Computed values

When the reaction O-H* + MoCl5 → O-MoCl4* + HCl at a full inhibitor layer of (dimethylamino)dimethyl(octyl)silane (bound by SiMe2(nOct)(NMe2) + H* → SiC10H23* + C2H7N; 2.7 per nm²), less one molecule per cell, on amorphous Al2O3 with 7.2 OH per nm² (1.11 nm² cell, gas at 10 Pa) is calculated with transition-state theory on optB88-vdW//r²SCAN+rVV10 (remark: not checked against measurements; energies may be too low, as the slab itself rearranged; one patch of a glass that a learned potential made; the slab has a lower form; with estimated vibrations), the activation energy for reaction out of the adsorbed state from the Arrhenius equation at 400 °C is 0.74 eV, the log k (base 10, k in s⁻¹) for the surface reaction from the adsorbed state at 400 °C is 5.4, the log10 of the backward rate constant (s⁻¹) at 400 °C is 9.3 and the log10 of the reactive sticking probability at 400 °C is -4.8.
We ran transition-state theory on r²SCAN+rVV10 on the reaction SiMe2(NMe2)2 → SiMe2(NMe2)* + NMe2* (SiMe2(NMe2)2 = bis(dimethylamino)dimethylsilane) on bare (110) face of tungsten (10 Pa gas pressure, 1.13 nm² cell) (remark: this method missed its lab check on sticking probabilities; crowded by its periodic images) and found that its activation energy for reaction out of the adsorbed state from the Arrhenius equation at 250 °C is 0.08 eV, its base-10 logarithm of the Arrhenius A factor for reaction from the adsorbed precursor state in s⁻¹ at 250 °C is 12.2, its log k (base 10, k in s⁻¹) for the surface reaction from the adsorbed state at 250 °C is 11.5, its log10 of the backward rate constant (s⁻¹) at 250 °C is -2.7 and its log10 of the reactive sticking probability at 250 °C is 0.0.
We ran transition-state theory on r²SCAN+rVV10 on the reaction Ru(tmm)(CO)3 → Ru(tmm)(CO)2* + CO (Ru(tmm)(CO)3 = tricarbonyl(trimethylenemethane)ruthenium) at a full inhibitor layer of 1,3-dimethylimidazol-2-ylidene (bound by IMe + H* → C5H9N2*; 0.7 per nm²) on amorphous SiO₂ with 4.1×10¹⁴ OH/cm² (10 Pa gas pressure, 1.45 nm² cell) (remark: not checked against measurements; from a constrained structure, not a true saddle; one patch of a glass that a learned potential made; the slab has a lower form; with estimated vibrations) and found that its activation energy for reaction out of the adsorbed state from the Arrhenius equation at 250 °C is 1.61 eV, its base-10 logarithm of the Arrhenius A factor for reaction from the adsorbed precursor state in s⁻¹ at 250 °C is 11.9, its log k (base 10, k in s⁻¹) for the surface reaction from the adsorbed state at 250 °C is -3.6, its log10 of the backward rate constant (s⁻¹) at 250 °C is 6.6 and its log10 of the reactive sticking probability at 250 °C is -15.4.
We ran transition-state theory on r²SCAN+rVV10 on the reaction [C2H3O2]* + Hf(NMe2)4 → NMe2* + [C2H3O2]Hf(NMe2)3* (Hf(NMe2)4 = tetrakis(dimethylamido)hafnium) at a full inhibitor layer of acetic acid (bound by AcOH → C2H3O2* + ½ H2; 5.6 per nm²), less one molecule per cell, on bare TiN(100) (1.78 nm² cell, gas at 10 Pa) (remark: not checked against measurements; its electronic state is in doubt; with estimated vibrations) and found that its activation energy for reaction out of the adsorbed state from the Arrhenius equation at 250 °C is 0.81 eV, its base-10 logarithm of the Arrhenius A factor for reaction from the adsorbed precursor state in s⁻¹ at 250 °C is 7.8, its log k (base 10, k in s⁻¹) for the surface reaction from the adsorbed state at 250 °C is 0.0 and its log10 of forward reaction events per site per second at 250 °C, disregarding the reverse reaction is -4.4.
We ran transition-state theory on HSE06-D3(BJ)//r²SCAN+rVV10 on the reaction N-H* + Ru(EtCp)2 → N-Ru(EtCp)* + EtCpH (Ru(EtCp)2 = bis(ethylcyclopentadienyl)ruthenium) at a full inhibitor layer of acetic acid (bound by AcOH + NH2* → C2H3O2* + NH3; 4.3 per nm²), less one molecule per cell, on amorphous Si3N4 with 4.3 NH2 and 4.3 NH per nm² (1.16 nm² cell, gas at 10 Pa) (remark: not checked against measurements; a spectator ligand has slipped on or left its metal; an unconfirmed saddle; its edge-sharing tetrahedra may be unusually reactive; one patch of a glass that a learned potential made; the slab has a lower form; with estimated vibrations) and found that its activation energy for reaction out of the adsorbed state from the Arrhenius equation at 250 °C is 3.33 eV, its log k (base 10, k in s⁻¹) for the surface reaction from the adsorbed state at 250 °C is -19.1, its log10 of the backward rate constant (s⁻¹) at 250 °C is 4.9 and its log10 of the reactive sticking probability at 250 °C is -29.1.
We ran transition-state theory on rev-vdW-DF2//r²SCAN+rVV10 on the reaction C5H7O2* + NH3 → Hacac + NH2* at a full inhibitor layer of acetylacetone (enol) (bound by Hacac → C5H7O2* + ½ H2; 2.7 per nm²) on bare Cu(111) (1.48 nm² cell, gas at 10 Pa) (remark: r2SCAN+rVV10 missed its lab check on layers' densities and losses; includes a rearrangement of the surface; other bonds change too) and found that its activation energy for reaction out of the adsorbed state from the Arrhenius equation at 250 °C is 0.71 eV and its log k (base 10, k in s⁻¹) for the surface reaction from the adsorbed state at 250 °C is 6.2.
We ran transition-state theory on HSE06-D3(BJ)//r²SCAN+rVV10 on the reaction O-H* + Hf(NMe2)4 → O-Hf(NMe2)3* + HNMe2 (Hf(NMe2)4 = tetrakis(dimethylamido)hafnium) at a full inhibitor layer of chlorotrimethylsilane (bound by SiMe3Cl + H* → SiC3H9* + HCl; 2.5 per nm²) on amorphous HfO₂ with 6.7×10¹⁴ OH/cm² (10 Pa gas pressure, 1.19 nm² cell) (remark: not checked against measurements; a surface atom is drawn up, over an unknown barrier; from a constrained structure, not a true saddle; one patch of a glass that a learned potential made; the true top may be higher; with estimated vibrations) and found that its activation energy for reaction out of the adsorbed state from the Arrhenius equation at 250 °C is 1.65 eV, its log k (base 10, k in s⁻¹) for the surface reaction from the adsorbed state at 250 °C is -6.0, its log10 of the backward rate constant (s⁻¹) at 250 °C is 4.7 and its log10 of the reactive sticking probability at 250 °C is -16.2.
When the reaction Ru(dmbd)(CO)3 → C9H9O3Ru* + H* (by C-H scission; Ru(dmbd)(CO)3 = tricarbonyl(2,3-dimethylbutadiene)ruthenium) at a full inhibitor layer of (dimethylamino)trimethylsilane (bound by SiMe3(NMe2) → SiC5H14N* + ½ H2; 1.9 per nm²) on bare (0001) face of ruthenium (10 Pa gas pressure, 1.57 nm² cell) is calculated with transition-state theory on r²SCAN+rVV10 (remark: not checked against measurements; the inhibitors move aside, over an unknown barrier; with estimated vibrations), the activation energy for reaction out of the adsorbed state from the Arrhenius equation at 250 °C is 1.08 eV, the base-10 logarithm of the Arrhenius A factor for reaction from the adsorbed precursor state in s⁻¹ at 250 °C is 11.7, the log k (base 10, k in s⁻¹) for the surface reaction from the adsorbed state at 250 °C is 1.3, the log10 of the backward rate constant (s⁻¹) at 250 °C is 4.0 and the log10 of the reactive sticking probability at 250 °C is -12.8.
When the reaction O-H* + MoOF4 → O-MoOF3* + HF on amorphous Ta₂O₅ with 4.7×10¹⁴ OH/cm² (10 Pa gas pressure, 1.27 nm² cell) is calculated with transition-state theory on HSE06-D3(BJ)//r²SCAN+rVV10 (remark: r2SCAN+rVV10 missed its lab check on sticking probabilities; a lower path may exist; a proton moves first, over the path's highest saddle; includes a surface proton's move; one patch of a glass that a learned potential made; the slab has a lower form; with estimated vibrations), the activation energy for reaction out of the adsorbed state from the Arrhenius equation at 250 °C is 0.42 eV and the log k (base 10, k in s⁻¹) for the surface reaction from the adsorbed state at 250 °C is 8.1.
We ran transition-state theory on optB88-vdW//r²SCAN+rVV10 on the reaction Mo(CO)6 → Mo(CO)5* + CO* at a full inhibitor layer of 1,3-dimethylimidazol-2-ylidene (bound by IMe → C5H7N2* + ½ H2; 2.6 per nm²) on bare (110) face of molybdenum (10 Pa gas pressure, 1.54 nm² cell) (remark: not checked against measurements; an unconfirmed saddle; the inhibitors move aside, over an unknown barrier; with estimated vibrations) and found that its activation energy for reaction out of the adsorbed state from the Arrhenius equation at 250 °C is 1.42 eV, its log k (base 10, k in s⁻¹) for the surface reaction from the adsorbed state at 250 °C is -4.7, its log10 of the backward rate constant (s⁻¹) at 250 °C is -9.1 and its log10 of the reactive sticking probability at 250 °C is -15.7.
When the reaction Si-H* + Ru(cymene)(chd) → Si-Ru(cymene)(chd·H)* (Ru(cymene)(chd) = (1,3-cyclohexadiene)(p-cymene)ruthenium) on Si(100)-(2×1), with one H on each dimer atom (1.18 nm² cell, gas at 10 Pa) is calculated with transition-state theory on r²SCAN+rVV10 (remark: this method missed its lab check on sticking probabilities; a lower path may exist; crowded by its periodic images; the saddle covers only part of the step; with estimated vibrations), the activation energy for reaction out of the adsorbed state from the Arrhenius equation at 250 °C is 1.47 eV, the base-10 logarithm of the Arrhenius A factor for reaction from the adsorbed precursor state in s⁻¹ at 250 °C is 13.3, the log k (base 10, k in s⁻¹) for the surface reaction from the adsorbed state at 250 °C is -0.8 and the log10 of forward reaction events per site per second at 250 °C, disregarding the reverse reaction is -8.7.